DFT (PBE) predicts that monoclinic La11CrNi3Ge6 (space group Cm) has a largest local magnetic moment (spin contribution) of 3.020 μ_B.
DFT (PBE) gives Ba2Zr2Co3O8 (space group I4/mmm) (remark: doubtful) a largest local magnetic moment (spin contribution) of 1.318 μ_B.
PBE+U predicts that monoclinic MnPdAs2O7 (space group C2/c) has a largest local magnetic moment (spin contribution) of 4.630 μ_B.
DFT (PBE) predicts that monoclinic ZrTiSi2 (space group P2_1/m) has a N(E) within ~0.2 eV of EF of 0.301 states/eV per atom.
r2SCAN meta-GGA predicts that monoclinic Sc5Al2P7 (space group C2/m) has a volume per atom of 18.2 A^3/atom.
PET-OMat-S (machine-learned potential) predicts that monoclinic HfWO5 (space group Pm) (under 5 GPa pressure) has a volume per atom of 12.9 A^3/atom.
optB86b-vdW predicts that orthorhombic CoPtPdNi (space group Pmmm) has a N(E) within ~0.2 eV of EF of 1.413 states/eV per atom, a Fermi velocity averaged over the Fermi surface of 2.572 10⁵ m/s, a near-EF spin polarization of -71.06 % and a largest local magnetic moment (spin contribution) of 1.873 μ_B.
revPBE gives trigonal Mg2Mn4S5Se (space group P3m1) a net magnetic moment μ of 1.67 μB per atom.
PW91 predicts that delta-molybdenum mononitride (space group P6_3mc) (remark: doubtful: the average over energy may be far from the value at the Fermi level itself, and can even change the other way) has a N(E) within ~0.4 eV of EF of 0.406 states/eV per atom.
DFT (PBEsol) gives gamma-germanium nitride (remark: doubtful) a formation energy per atom of -0.15 eV/atom. Measurements on Ge3N4 (phase not stated) find a formation enthalpy of -65.3 kJ/mol (298 K).
DFT (PBEsol) gives orthorhombic AgCuAl (space group Imm2) (under 1.5 GPa pressure) a volume per atom of 14.0 A^3/atom.
DFT (PBEsol) gives trigonal BAl2Sb2As (space group P3m1) a formation energy per atom of 0.28 eV/atom.
DFT-LDA predicts that tetragonal TiTaCo6 (space group P4/mmm) (sheared by +1.12% between the [110] and [001] axes) has a N(E) within ~0.2 eV of EF of 1.115 states/eV per atom, a strain energy per atom of 0.815 meV atom⁻¹ and a shear stress σs of 2.108 GPa.
PET-MAD-S 1.6 (machine-learned potential) predicts that rhombohedral InGaPAs (space group R3m) ((0001) plane strained biaxially by -1.2%) has a lowest optical phonon frequency at Γ (imaginary shown as negative) of 58.89 cm⁻¹.
PW91 gives tetragonal SnPbGe2 (space group P-4m2) ((110) plane strained biaxially by -0.5%) a strain energy per atom of 0.266 meV atom⁻¹ and a direction-averaged in-plane stress σip (positive for tension) of -0.301 GPa.
PBE+D3(BJ) gives tetragonal GeO2 (germanium dioxide) (space group I4/m) an E − E_rutile of 64.49 meV atom⁻¹.